r2SCAN+rVV10 gives LiMgPtSb in F-43m a volume of 16.8 Å³ per atom.

r2SCAN+rVV10 gives Cl2La2P in R-3m a volume of 28.8 Å³ per atom.